compound	symmetry	system	functional	remark	result
the aqueous equilibrium [Zn(H2O)6]²⁺ + C3H3NS ⇌ [Zn(C3H3NS)(H2O)5]²⁺ + H2O	-	ligand, in any protonation state: thiazole	PBE0-D3(BJ)/SMD//B3LYP-D4 with no outer waters	the same calculation in ωB97M-V/SMD missed its lab check; the method's mean absolute error on like measurements is 8.8 log units	log stability constant (log₁₀ K) at 25 °C 1.2
amorphous HfO₂ film surface with an areal OH density of 6.7/nm²	-	inhibitor layer of hexanethiol (bound by HexSH + OH* → C6H13S* + H2O), slab cell with a surface area of 1.19 nm²	r²SCAN+rVV10	this method missed its lab check on layers' densities and losses; one patch of a glass that a learned potential made; the full layer is unfavourable at 200 °C and 100 Pa	stepwise reaction energy per added molecule for a coverage increase from 3.3 to 4.2 molecules/nm² 0.08 eV; stepwise reaction energy per added molecule for a coverage increase from 4.2 to 5 molecules/nm² 0.67 eV
Fd-3m Si_(1−x)Te_x with x = 1.56% (7.7×10²⁰ substitutional Te atoms per cm³)	-	periodically doped with neutral impurities, r2SCAN cell parameters from before doping, excluding SOC	r2SCAN meta-GGA	not checked against measurements	number of conduction-band electrons per donor 2
oxygen vacancy in amorphous Ga–Zn–O (Ga:Zn = 1:5)	-	number of atoms: 150, sample index: 4, Fermi level: CBM, reference: ½O₂	HISS	a learned potential made the glass; not checked against measurements; the highest saddle's energy is only estimated	formation plus migration energy for long-range diffusion, from the lowest-energy site, charge state +2 5.74 eV
alpha-gallium nitride	-	P replacing Ga, charge state +2, C_3v symmetry	PBEsol at r²SCAN's lattice	-	mean P–N distance (defect P to 4 N neighbours) 1.705 Å
α-cristobalite SiO2(101) with 4.9 single silanols per nm²	-	reaction O-Hf(NEtMe)3* + N2H4 → O-Hf(NEtMe)2(NHNH2)* + HNEtMe (co-reactant's ligand exchange; following O-H* + Hf(NEtMe)4 → O-Hf(NEtMe)3* + HNEtMe; the grafted Hf is bonded to one O and one OH of the surface), 1.63 nm² cell	rev-vdW-DF2//r²SCAN+rVV10	not checked against measurements; includes a rearrangement after desorption; other bonds change too	energy of desorption of the gaseous product -0.06 eV
WO₃(001) (monoclinic, clean surface)	-	ordered monolayer of the thiol C11H24S (R-SH → RS* + H*, R = undecyl, H* on a surface anion), grafting density 1.84 molecules/nm², 1 per simulation cell	BEEF-vdW on rev-vdW-DF2 geometries	this kind of calculation missed its lab check; such changes were mostly too negative; protons moved, so the layer isn't quite the equation's product	coating-induced vacuum level shift without band bending -1.15 eV
oxygen interstitial (O_i) in low-density amorphous InGaZnO₄, density 4.75 g/cc	-	at a site where it rests at charge 0 as a peroxide ion, with O bonded to Ga at 1.86 Å, and O bonded to Zn at 1.97 Å, In at 2.14 Å	r2SCAN meta-GGA	a learned potential made the glass; not checked against measurements, and a related check on crystals missed; one site in one model	ε(2-/0) − Ev 0.62 eV
bare Cu(111) surface	-	Ru atom (in C8H8O2Ru; bonded to 6 C, and to 3 Cu of the surface) of reacted tricarbonyl(1,3-cyclohexadiene)ruthenium (split into C8H8O2Ru (on Cu) and CO (on Cu)), adsorbed at an areal density of 1.14/nm²	r²SCAN on r²SCAN+rVV10 geometries	other products may be lower	atoms-in-molecules (AIM) charge on Ru in the ground state 0.50 e; q_Bader(Ru) with the core hole (hole charge included) 0.15 e; extra electrons in the adsorbate's Bader volumes with the core hole relative to the ground state (overestimate of charge transfer) 0.93
Ba₂Cd₃Bi₄	No. 64	at the r2SCAN equilibrium geometry, lattice constants ordered a < c < b	r2SCAN meta-GGA	without dispersion, so weakly bound layers or chains may lie too far apart	ballistic conductance per unit area across the (001) plane 0.132 ×10¹⁵ S/m²; ballistic conductance per unit area across the (100) plane 0.290 ×10¹⁵ S/m²; ballistic conductance per unit area across the (010) plane 0.0849 ×10¹⁵ S/m²; ballistic conductance per unit area across the (110) plane 0.272 ×10¹⁵ S/m²; ballistic conductance per unit area across the (101) plane 0.253 ×10¹⁵ S/m²; ballistic conductance per unit area across the (011) plane 0.125 ×10¹⁵ S/m²
loss of OH from BO(OH) to give BO in the gas phase	-	-	CCSD(T)//ωB97X-D3(BJ)	not checked against measurements	bond dissociation energy at 0 K 6.06 eV
C₂H₂* → 2 CH* on B-precovered Rh(111) (23.8 B/nm²)	-	lateral cell area: 1.01 nm²	harmonic transition-state theory on rev-vdW-DF2	this method missed its lab check on clean surfaces' barriers; the layer has a lower arrangement that the search missed; the surface itself rearranges; counts from the reactant's rearranged layer; the top may be too high, as its layer is in a higher form than the reactant's	log10 of the reactive uptake coefficient per gas-surface collision at T = 300 °C 0.0
Pt adatom on free-standing O-doped 1H-MoS₂ monolayer (one upper-face S replaced by O)	-	-	RPBE on r²SCAN+rVV10 geometries	the same calculation in r2SCAN+rVV10 missed its lab check	E_bind at the most favourable binding site, free-atom reference, positive when bound 2.16 eV; penetration transition-state energy vs. free atom 3.23 eV; energy of the lowest-energy site referenced to the adatom on the pristine sheet -0.02 eV; energy relative to an adatom on the pristine sheet at the transition state for passing through 5.37 eV
diamond cubic silicon	No. 227	pair made of a Cl interstitial and a substitutional S atom, charge 0, spin 1/2, about Cs symmetry, nucleus: Si with 4 Si at 2.35 to 2.36 Å, 5.61 Å from the atom with the most spin, mean of 2 alike	HSE06 hybrid DFT	the isotropic part lacks core polarization	²⁹Si Fermi contact term -35.9 MHz; A_dip(²⁹Si) (A∥ = A_iso + 2A_dip) -1.90 MHz
reaction PtBr(g) → Pt(g) + Br(g)	-	-	PBE0-D3(BJ)//ωB97X-D3(BJ)	not checked against measurements; a ground state's spin is unsure	bond dissociation energy at 0 K 2.93 eV
bixbyite In2O3	Ia-3	F on O's site next to a vacancy of In, charge -2, on the In site with 6 O at 2.18 Å, atom: In with 5 O at 2.10 to 2.24 Å and 1 F at 2.21 Å, 2.2 Å from the defect	r²SCAN ΔSCF	such values missed their lab check, which had only other elements	In 3d BE shift referenced to the same crystallographic site in the pristine host -0.52 eV; ΔEB(In 3d) relative to the perfect-crystal In site average -0.50 eV; In 3d BE shift due to initial-state effects, relative to the same lattice site in the pristine bulk -0.57 eV; core-hole screening component of the indium 3d XPS chemical shift vs. the same crystallographic site in the defect-free crystal 0.05 eV
amorphous In-Ga-Zn oxide (In:Ga:Zn = 1:1:2)	-	Zn atom (bonded to 4 O; to 5 O without the defect; 2.27 Å from the defect) at an O vacancy (charge 0; the missing O was bonded to 1 In and 3 Zn; nearest metals In at 1.6 Å, Zn at 1.8 Å, Zn at 2.3 Å, Zn at 2.4 Å and Ga at 3.6 Å)	HSE06 on r²SCAN geometries	such values missed their lab check; a learned potential made the glass	⁶⁷Zn quadrupole coupling C_Q (eQV_zz/h) 23.0 MHz
gas-phase reaction NbH3Cp2 → NbH3Cp + Cp	-	-	r²SCAN-D4//PBE0-D3(BJ)	not checked against measurements	enthalpy change for the reaction at 298 K 449.1 kJ mol⁻¹
bare Ru(0001)	-	surface Ru atom (bonded to 9 Ru, and to Ru of the adsorbate; level with the adsorbate-free surface's top heavy atom) beside intact adsorbed RuCp2, coverage 0.99 per nm²	r²SCAN ΔSCF on r²SCAN+rVV10 geometries	its lab check passed, but had no case like this; partly dissociated, with a bond stretched by over 18%; at best metastable, as a reacted form is lower	Ru 3d5/2 XPS peak position on a Fermi-referenced binding-energy scale calibrated with one measured line 279.62 eV; Ru 3d5/2 binding energy shift relative to the substrate peak -0.37 eV; initial-state contribution to the Ru 3d5/2 core-level shift relative to the substrate peak -0.29 eV; Ru 3d5/2 core-level shift from the substrate line (final-state part only) -0.08 eV
pristine W(110)	-	reaction [S]* + Hf(OtBu)4 → OtBu* + [S]Hf(OtBu)3* (Hf(OtBu)4 = tetrakis(tert-butoxo)hafnium) at a full inhibitor layer of butanethiol (bound by BuSH → C4H9* + S* + ½ H2; 2.7 per nm²), less one molecule per cell,, slab cell with a surface area of 1.48 nm²	optB88-vdW//r²SCAN+rVV10	not checked against measurements; from a constrained structure, not a true saddle	transition-state level, with the zero of energy at the separated reactants -0.10 eV; activation barrier from the adsorbed state 1.45 eV
wurtzite Al₀.₇₅Sc₀.₂₅N doped with Zr (6.25% of cation sites), charge-compensated by cation vacancies (2.08% of cation sites)	-	(0001) film, in-plane biaxial strain +3%, a single quasi-random Al₃₂Sc₁₂Zr₃N₄₈ configuration	HSE06 on r²SCAN+rVV10 geometries	this method missed its lab check	calculated band gap Eg (counting any defect levels) 3.53 eV
(3 NH₂ + 1 NH₃) per 4 top Al atoms on AlN(0001)	-	reaction N-H* + HfCl4 → N-HfCl3* + HCl, slab cell with a surface area of 1.00 nm²	r²SCAN+rVV10	not checked against measurements; the polar slab has an unscreened field	reaction energy before product desorption, relative to the separated reactants -1.25 eV; E(separated products) − E(separated reactants) -0.80 eV; energy required to desorb the gaseous product 0.44 eV
gaseous Hacac	-	Hacac: acetylacetone (enol)	PBE0-D3(BJ)	-	d_min(C-H) 1.080 Å; longest C-H bond length 1.09 Å; shortest C-C distance 1.370 Å; upper end of the C-C bond length range 1.50 Å; d_min(C-O) 1.240 Å; longest C-O bond length 1.31 Å
self-supporting (101)-cut sheet of tetragonal anatase (I41/amd) TiO₂ made up of 2 layers of cations	-	no adsorbates	r²SCAN+rVV10	this method missed its lab check	interlayer relaxation between cation layers 1 and 2 relative to the bulk (numbered from the surface, averaged over both faces) -0.7 %
V_O near the a-Al₂O₃/a-SiO₂ interface	-	1.2 Å into the amorphous Al2O3 from interface 1, total charge +2, reaction: H in the O vacancy + H on a nearby anion → the vacancy + H2	HSE06 hybrid DFT	one path at one site in one model; more than one step, with one saddle converged; the reactants have a lower arrangement; not checked against measurements	forward activation energy 0.58 eV
interstitial O in amorphous In-Ga oxide (In:Ga = 3:1)	-	at a site where it rests at charge 0 as a peroxide ion, with O bonded to Ga at 1.95 Å, In at 2.22 Å, and O bonded to Ga at 1.93 Å, In at 2.33 Å, Fermi level at the conduction band minimum, against ½O2	HISS	a learned potential made the glass; not checked against measurements, and a related check on crystals missed; one site in one model	formation energy at charge 0 0.95 eV; formation energy at charge -2 -0.70 eV
the aqueous cleavage of the Si-N bond of Si(SiH3)(NH2)2-NHSiH3 (a cluster model of silicon-rich nitride) by F⁻	-	3 further explicit waters, etchant at 1 mol/L, associative path	r²SCAN-D4/SMD//B3LYP-D4	this method missed its lab check; in ωB97M-V/SMD it lies below a neighboring minimum, so is no barrier from that side	ΔG of TS2 vs. separated reactants (H transfer, 25 °C) 50.6 kJ mol⁻¹
Mn on the Cu site at the metastable symmetric Σ5 [001] tilt boundary with (310) boundary plane in θ-CuAl₂	-	one Cu atom replaced by solute per 0.91 nm² of GB, 3.0 Å from the boundary plane	r2SCAN meta-GGA	not checked against measurements	ΔE_seg from a substitutional site in bulk CuAl₂ (negative = attractive) -0.09 eV
gas-phase dissociative ionization e⁻ + InMe3(C2H4) → InMe3 + C2H4⁺ + 2 e⁻	-	-	CCSD(T)//ωB97X-D3(BJ)	not checked against measurements	thermodynamic energy threshold E_thr at 0 K 10.74 eV
Si-N bond-breaking reaction in wet etching of silicon nitride (modeled as a Si(NHSiH₃)₂(OH)-NHSiH₃ cluster) by aqueous HF₂⁻ with NH₄⁺	-	microsolvated by 3 additional H2O, c(preassociated etchant) = 1 mol/L, associative path	LC-ωPBE-D3(BJ)/SMD//B3LYP-D4	this method missed its lab check; ωB97M-V's Si-N barriers are far below those from measured etch rates	ΔG‡(25 °C, largest rise from reactants or any earlier minimum) 57.6 kJ mol⁻¹; log₁₀(k_TST/s⁻¹) per bond (25 °C, [preassociated etchant] = 1 M) 2.7
CH₃CH₂CH₂ adsorbed on the Al/Co termination of CoAl(110)	-	-	optB88-vdW//rev-vdW-DF2	the same calculation in rev-vdW-DF2 missed its lab check	formation energy w.r.t. CH₄(g) + H₂(g) 1.54 eV
the aqueous cleavage of the Si-O bond of Si(OSiH3)2(OH)-OSiH3 (a cluster model of SiO2) by acid hydrolysis with H3O⁺	-	3 further explicit waters, etchant at 1 mol/L, associative path	ωB97M-V/C-PCM//B3LYP-D4	this method missed its lab check; probably too high, as the hydronium must stay beside the bond	Gibbs energy change ΔG for forming the prereaction complex from the separated reactants at 25 °C 43.1 kJ mol⁻¹; Gibbs energy of activation Δ‡G for TS1 measured from the isolated reactants (formation of the Si-O bond, 25 °C) 93.5 kJ mol⁻¹; ΔG(INT1, adduct) at 25 °C relative to separated reactants 95.2 kJ mol⁻¹; Gibbs energy of the third activated complex (breaking of the Si-O bond and transfer of H) minus that of the separated reactants at 25 °C 91.5 kJ mol⁻¹; G_rel of the product complex (25 °C, reference: infinitely separated reactants) 55.4 kJ mol⁻¹